Simulation summary

| Crystal | Symmetry | Case | Method | Remark | Surface formation energy [J/m2] | lab value |
|---|---|---|---|---|---|---|
| FrAuSe (francium gold selenide) | Cmcm, No. 63 | (100) surface, 10.9 Å thin film | r²SCAN | - | 0.2 | - |
| Zr2Ti2C3N | R-3m, No. 166 | (11-20) surface, 6.3 Å thin film | PET-OMAD-S (machine-learned potential) | - | 3.1 | - |
| YSc2N3 (yttrium scandium nitride) | Pmmn, No. 59 | (100) surface, 4.9 Å thin film | r²SCAN | - | 3.1 | - |
| CaAuInGa | C2/m | (100) surface, 15.6 Å film | BEEF-vdW | doubtful: it includes the strain energy of another functional's geometry | 0.7 | - |
| intermetallic AgIn8 | I4/mmm, No. 139 | (100) surface, 9.8 Å thin film | LDA | doubtful: it includes the strain energy of another functional's geometry | 0.5 | - |
| KRh2P2 (potassium rhodium phosphide) | I4/mmm, No. 139 | (101) surface, 7.4 Å thin film | HSE | doubtful: it includes the strain energy of another functional's geometry | 1.0 | - |
| Ag2HgGeTe4 | I-42m, No. 121 | (100) surface, 9.5 Å thin film | r²SCAN | - | 0.4 | - |
| Ge11C | C2, No. 5 | (100) surface, 12.2 Å thin film | MS0 | doubtful: it includes the strain energy of another functional's geometry | 0.7 | - |
| Pd2NiTe6 | P-31m | (10-10) surface, 17.9 Å film | HSE | doubtful: it includes the strain energy of another functional's geometry | 0.5 | - |
| intermetallic TaRhCoZn | F-43m, No. 216 | (110) surface, 6.4 Å thin film | GGA-PBEsol | - | 2.2 | - |
| intermetallic ScZr5Zn4 | P4/mmm, No. 123 | (110) surface, 6.9 Å thin film | HSE | doubtful: it includes the strain energy of another functional's geometry | 1.7 | - |
| intermetallic FeCo3Ni8 | P-31m, No. 162 | (10-10) surface, 3.7 Å thin film | GGA-PBEsol | - | 2.8 | - |
| intermetallic TaRuCo2 | I4/mmm, No. 139 | (100) surface, 3.7 Å thin film | LDA | doubtful: it includes the strain energy of another functional's geometry | 3.4 | - |
| In3Al2As4Sb | Imm2, No. 44 | (010) surface, 8.5 Å thin film | r2SCAN+SOC | doubtful: it includes the strain energy of another functional's geometry | 0.6 | - |
| LaCoPoO6 | P312, No. 149 | (11-20) surface, 5.2 Å thin film | PBEsol+SOC | - | 0.6 | - |
| BaMg2AgZn | I4mm | (100) surface, 6.8 Å film | optB86b-vdW | doubtful: it includes the strain energy of another functional's geometry | 0.8 | - |
| BeZn4Se3Te2 | Imm2, No. 44 | (100) surface, 4.0 Å thin film | LDA | doubtful: it includes the strain energy of another functional's geometry | 0.4 | - |
| intermetallic MgNiIn | Pnma, No. 62 | (100) surface, 8.5 Å thin film | MACE-MPA-0 (machine-learned potential) | - | 0.9 | - |
| intermetallic MgPtPdAl | F-43m, No. 216 | (110) surface, 13.1 Å thin film | mBEEF | doubtful: it includes the strain energy of another functional's geometry | 1.3 | - |
| TiNb4Ge3 (titanium niobium germanide) | I4/mcm, No. 140 | (101) surface, 9.0 Å thin film | HSE | doubtful: it includes the strain energy of another functional's geometry | 2.0 | - |
| Ru3PtGeSi3 | P4mm, No. 99 | (110) surface, 8.5 Å thin film | r²SCAN | - | 0.9 | - |
| Fe | P6/mmm | (11-20) surface, 3.8 Å film | MEAM (force field) | - | 2.1 | Fe (bcc, Im-3m): mean surface energy = 2.1 J/m² |
| KTlO2 | R-3m | (11-20) surface, 3.4 Å film | LDA | doubtful: it includes the strain energy of another functional's geometry | 0.7 | - |
| intermetallic MgFeIr2 | Fm-3m, No. 225 | (110) surface, 8.5 Å thin film | SevenNet-0 (machine-learned potential) | - | 1.5 | - |
| intermetallic Pt4In | Imma, No. 74 | (001) surface, 20.8 Å thin film | r2SCAN+D3(BJ)-ATM+SOC | doubtful: it includes the strain energy of another functional's geometry | 2.0 | - |
| ZrNiSi (zirconium nickel silicide) | P4/nmm, No. 129 | (001) surface, 19.0 Å thin film | HSE | doubtful: it includes the strain energy of another functional's geometry | 1.7 | - |
| intermetallic LaCoAl | C2/m, No. 12 | (010) surface, 4.4 Å thin film | GGA-PBEsol | - | 1.3 | - |
| Sr2Zr3O8 (strontium zirconium oxide) | C2/m, No. 12 | (110) surface, 11.2 Å thin film | GGA-PBEsol | - | 1.0 | - |
| intermetallic Ir2Rh | I41/amd, No. 141 | (001) surface, 11.4 Å thin film | GGA-PBEsol | - | 3.1 | - |
| intermetallic CrFe2Al | P4/mmm, No. 123 | (110) surface, 5.9 Å thin film | SevenNet-l3i5 (machine-learned potential) | - | 2.0 | - |
| BaAg3Sb2 (barium silver antimonide) | C2/m, No. 12 | (110) surface, 13.2 Å thin film | r2SCAN+SOC | doubtful: it includes the strain energy of another functional's geometry | 0.6 | - |
| intermetallic Sc3Ru2Al | P4/mmm, No. 123 | (101) surface, 6.1 Å thin film | PET-MAD-S 1.6 (machine-learned potential) | - | 2.1 | - |